DFT results

ScSb3S6 [P21/m], Cl substituting for S (site 4 of 6), 1 in 24; HSE06+D3(BJ) (remark: doubtful: it includes the strain energy of another functional's geometry); substitution energy 0.5 eV
rutile TiO2 [P42/mnm], Y substituting for Ti, 1 in 8; HSE (remark: doubtful: a missing or small moment may come from starting with too little spin, or none); substitution energy 2.6 eV
HfBaAs₂ [C2/m, no. 12]; HSE; volume 27 Å³ per atom
ReOF₂ [C2/m, no. 12]; HISS; computed band gap 0.0 eV
M-type GdTaO4 [C2/c], Ir substituting for Ta, 1 in 4; GGA-PBEsol; largest spin moment on one atom 6.882 μB
Pd₃AsSe [C2/m, no. 12], (100)-oriented surface, 15.3 Å thick film; r²SCAN; mean distance to the nearest neighbour 2.471 Å; distance between the film's outermost nuclei 13.63 Å; shortest distance between two atoms 2.406 Å
C40 CrSi₂, Lu substituting for Cr, 1 out of 9; v2-sregTM; computed gap between filled and empty levels 0.000 eV
PdSiSe₃ [C2/m, no. 12]; r²SCANh; computed band gap 1.7 eV
In₇Ni₃ [Im3̄m, no. 229], Mg substituting for In (4-fold site), 1 out of 28; vdW-DF2; density of states within about 0.4 eV of the Fermi level 0.327 states/eV per atom
palmierite-type V₂Ba₃O₈, Rh substituting for vanadium, 1 out of 4; HSE; substitution energy 9.1 eV
Hg₂Yb [P6/mmm, no. 191], Ta substituting for Yb, 1 out of 12; r²SCAN (remark: doubtful: the average over energy may be far from the value at the Fermi level itself, and can even change the other way); density of states within about 0.4 eV of the Fermi level 3.556 states/eV per atom
La₄Mg₅Ca [P4/mmm, no. 123], (101)-oriented surface, 15.4 Å thick film; GGA-PBEsol; work function 3.0 eV
Ba₃Fe₃Si₂TaO₁₄ [P321, no. 150], neutral Fe vacancy, 46-atom supercell; DD-r²SCANH (remark: not the ground state); computed widest gap near the Fermi level 2.049 eV; computed gap between filled and empty levels 2.049 eV; net spin moment of the cell 22 μB; largest spin moment on one atom 4.124 μB
CsCl-type PtSc, (110)-oriented surface, 13.8 Å thick film; r²SCAN; density of states within about 0.2 eV of the Fermi level 0.581 states/eV per atom
Zn₆Cu₅ [Immm, no. 71]; GGA-PBEsol; lattice constant a 3.966 Å; lattice constant b 6.220 Å; lattice constant c 11.44 Å
Cu₅Sc₆Mg [Cmmm, no. 65], neutral Sc vacancy (next to 6 Cu, 2 Mg and 6 Sc), 36-atom supercell; r²SCAN; mean outward shift of the defect site's first shell of neighbours -0.169 Å; largest shift of a host atom 2.690 Å
WMo2NbC4 [Imm2]; OFR2 (remark: doubtful: it includes the strain energy of another functional's geometry); formation energy -0.3 eV per atom
Ti₃B₄ [Immm, no. 71]; PET-OMAD-S (machine-learned potential); formation energy -1.0 eV per atom
Mo₅Nb₄ [P3̄m1, no. 164], neutral Mo vacancy (next to 1 Mo and 7 Nb), 36-atom supercell; SCAN+rVV10; density of states within about 0.4 eV of the Fermi level 0.606 states/eV per atom
YLaCa₂ [P4mm, no. 99], (110)-oriented surface, 10.5 Å thick film; r²SCAN+SOC; density of states within about 0.2 eV of the Fermi level 1.359 states/eV per atom
CuCa₄ [Cc, no. 9], Zn substituting for Cu, 1 out of 6; HSE; substitution energy -0.3 eV
AlB2-type ZrB₂; SevenNet-0 (machine-learned potential); formation energy -1.0 eV per atom [lab value: formation enthalpy = -73.8 kcal/mol, or -1.07 eV/atom (298 K)]
Ta5Mo [P4/mmm], (110) surface, 6.9 Å film; HISS; work function 5.0 eV
AgAuScY [F4̄3m, no. 216], (110)-oriented surface, 4.9 Å thick film; r²SCAN; surface energy 1.1 J/m²
V₂LiNaSe₃S [C2/m, no. 12]; r²SCAN; mean electron effective mass 0.90 electron masses
PdSr₂Ba₆ [Fm3̄m, no. 225], neutral N interstitial, 36-atom supercell; r²SCAN+D3(BJ) (remark: doubtful: the moment doesn't fit the electron count, so bands are partly filled on this k-mesh); computed gap between filled and empty levels 0.000 eV
Zn₆Au₂Pd [C2/m, no. 12], (100)-oriented surface, 16.7 Å thick film; r²SCAN; surface energy 1.2 J/m²
Fe7Co [I4/mmm], (100) surface, 4.0 Å film; HSE (remark: doubtful: it includes the strain energy of another functional's geometry); surface energy 2.3 J/m²
CuAsO₄ [I4₁md, no. 109], (110)-oriented surface, 4.5 Å thick film; GGA-PBEsol; electron affinity 7.3 eV
WCuAl [P3112], (0001) surface, 8.5 Å film; LDA; density of states within about 0.2 eV of the Fermi level 0.705 states/eV per atom
V₂Nb₂C₃ [C2/m, no. 12], (110)-oriented surface, 8.7 Å thick film; r²SCAN; work function 3.1 eV
V8Zn [I4/mmm], Mo substituting for V (next to 12 V and 2 Zn), 1 in 24; GGA-PBEsol; density of states within about 0.4 eV of the Fermi level 1.232 states/eV per atom